Simulation summary

r2SCAN run on Mg substituting for Rh at the Σ5 (310)[001] symmetric tilt grain boundary in RhAl with the CsCl structure, solute on the roomiest Rh site, 0.84 nm² of boundary per solute atom (remark: not checked against measurements) finished: energy change on moving the solute from a substitutional site in bulk RhAl to the segregation site = -1.29 eV
r2SCAN run on RhAl(110)/O-terminated α-quartz SiO2(0001) coincidence interface with Ti substituted on Rh sites, substitutional at the most loosely packed Rh site, 1.25 nm² per solute, 10:6 supercell matching, rotation 0°, in-plane strain in SiO2 of 0.9% and -1.1% (remark: not checked against measurements; an idealized interface, with no sites tried inside the SiO2; the partner has distorted) finished: energy change on moving the solute from a substitutional site in bulk RhAl to the segregation site = -4.85 eV